Calculations on Li substituting for In in bixbyite In2O3 in Ia-3 (charge 0, C2 symmetry, local vibrational mode: the 2nd highest of 3, in a phonon gap) with r2SCAN (remark: less sure, as it changed much in a smaller cell) yield a KE(defect O)/KE(mode) of 0.15, a fractional contribution to the kinetic energy of the mode from one oxygen atom located 1.51 Å from the defect oxygen of 0.13, a fraction of the mode's kinetic energy on a nearby O atom of 0.08, a fractional contribution to the mode's kinetic energy from the larger contributor of 2 oxygen atoms 2.23 Å from the defect's lithium of 0.02 and a fraction of the mode's kinetic energy on an O atom 2.23 Å from the defect's Li (smaller fraction of 2 such atoms) of 0.02.
Calculations on a surface Hf atom (bonded to 6 O, and to O of the adsorbate; 1.8 Å below the adsorbate-free surface's top heavy atom) beside the adsorbed product of the step O-SiH2(NHtBu)* + H2O → O-SiH2(OH)* + tBuNH2 (earlier: SiH2(NHtBu)2 binds at O-H and loses NHtBu as tBuNH2) on surface-hydroxylated m-HfO2(-111) (2.3 OH_t and 2.3 OH_br per nm²) (areal coverage of 0.76 per square nanometer) with r2SCAN+rVV10 (remark: the product may have lower forms) yield a shortest Hf–O bond length of 2.03 Å, a longest Hf–O bond length of 2.29 Å and a bond length between surface Hf and adsorbate O of 2.24 Å.
With optB86b-vdW on r2SCAN geometries, we obtain for Os substituting for Ir in IrSi in Pnma (chemical potentials bounded by the elemental phases or spontaneous vacancy formation, competing compounds not considered) (remark: not checked against measurements) an Os impurity formation energy in the Ir-rich limit, referenced to bulk Os of 0.94 eV and an Os impurity formation energy in the Si-rich limit, referenced to bulk Os of -0.36 eV.
Calculations on the reaction SiHF2* → SiF2* + H* on Si-terminated ZrSi2(021) (axes c < a < b) with optB88-vdW//rev-vdW-DF2 (remark: not checked against measurements) yield a ΔE_rxn (species adsorbed separately) of -0.31 eV.
With RPBE at r2SCAN's lattice, we obtain for a complex of an O vacancy defect and Al substituting for La in hexagonal La2O3 in P-3m1 (charge +1, at a 6-fold site of O, C1 but nearly Cs symmetry, local vibrational mode: the highest of 4) (remark: its lab check passed, but had no case like this) an ω_harm of 646 cm⁻¹.
With r2SCAN, we obtain for an H interstitial near where SiO2 meets the (1-100) face of GaN (0.1 Å into the amorphous SiO2 from interface 1, bonded to 1 O at charge +1, bonded to 1 Si at charge -1, Fermi level at the VBM of GaN, against H2 molecules) (remark: one site in one model; not checked against measurements) an E^f (q = -1) of 2.69 eV.
With ωB97M-V//ωB97X-D3(BJ), we obtain for the exchange reaction Ni(CH2CHCH2)2(g) + GeH4(g) → NiH(CH2CHCH2)(g) + GeH3CH2CHCH2(g) (remark: not checked against measurements) a H(products) − H(reactants) at 298 K of 145.3 kJ mol⁻¹, a ΔG_rxn (100 °C, 1 bar) of 121.4 kJ mol⁻¹, a ΔG_rxn (200 °C, 1 bar) of 115.1 kJ mol⁻¹, a ΔG_rxn (300 °C, 1 bar) of 108.9 kJ mol⁻¹ and a ΔG_rxn (400 °C, 1 bar) of 102.7 kJ mol⁻¹.
Calculations on Mg_i migration in Ti3SiC2 in P63/mmc with r2SCAN (remark: not checked against measurements; a lower, disordered structure isn't counted) yield a barrier to migration parallel to the (001) plane of 0.22 eV and a solution energy at the highest saddle point, relative to bulk Mg of 2.65 eV.
With optB88-vdW//rev-vdW-DF2, we obtain for the reaction TiF4(g) + N2H4(g) → TiN(s) + 1/2 N2(g) + 4 HF(g) (remark: this method missed its lab check, putting depositions too far uphill) a reaction energy (electronic) of 1.78 eV, a ΔG_rxn (200 °C, each gas at 1 bar) of 0.09 eV, a ΔG_rxn (300 °C, each gas at 1 bar) of -0.21 eV and a ΔG_rxn (400 °C, each gas at 1 bar) of -0.53 eV.
With r2SCAN molecular dynamics, we obtain for the Ga primary knock-on atom (PKA) in GaN in P63mc (wurtzite, PKA bonded to 4 N, 192-atom supercell at 0 K, launched toward a bonded neighbor about 3° off that bond axis, 3° from the direction to a bonded neighbor, 108° from the c axis, impact parameter 0.1 Å with the N atom 1.9 Å ahead, single trajectory at a PKA energy of 27.1 eV) an excess potential energy over the defect-free crystal at t = 58.8 fs of 19.23 eV, an excess potential energy over the defect-free crystal at t = 86.1 fs of 21.29 eV, an excess potential energy over the defect-free crystal at t = 129.55 fs of 21.80 eV, an excess potential energy over the defect-free crystal at t = 192.88 fs of 19.09 eV, an excess potential energy over the defect-free crystal at t = 290.49 fs of 19.96 eV and an excess potential energy over the defect-free crystal at t = 434 fs of 18.67 eV.
With RPBE, we obtain for isolated Ta(ads) on biaxially strained Pt(111) (ε = −1.5%, compressive) (remark: not checked against measurements) an adatom migration barrier for hopping in the most favorable direction of 0.152 eV.
Calculations on the etch step (*N)2SiF2 + HF(g) + NH3(g) → (*N)SiF3 + *NH + NH3(g) (HF breaking the Si-N back bond, with NH3 as the proton's relay; once the site has reacted with 1 HF) on amorphous Si3N4 with 4.3 NH2 and 4.3 NH per nm² (at the Si that starts bonded to F at 1.59, F at 1.60, N at 1.71 and N at 1.73 Å, whose 1.71 Å bond breaks, 1.16 nm² cell) with transition-state theory on HSE06-D3(BJ)//r2SCAN+rVV10 (remark: r2SCAN+rVV10 missed its lab check on barriers; a lower path may exist; its edge-sharing tetrahedra may be unusually reactive; one patch of a glass that a learned potential made; one site of one small amorphous model; the surface is metastable, as it has a lower form) yield a log₁₀ of the surface reaction rate constant k (s⁻¹) from the adsorbed state at 25 °C of -5.3, a log₁₀ of the surface reaction rate constant k (s⁻¹) from the adsorbed state at 250 °C of 2.3 and a log₁₀ of the surface reaction rate constant k (s⁻¹) from the adsorbed state at 600 °C of 6.4.